Calculated properties

* Mg2HfTl [No. 123]: isotropic Eliashberg theory in PBEsol superconducting T_c within the isotropic approximation to Eliashberg theory 0.0 K
* rhombohedral CaC6: isotropic Eliashberg theory in r2SCAN superconducting T_c within the isotropic approximation to Eliashberg theory 13.0 K; vs experimental value: superconducting temperature = 11.5 K (highest reported value)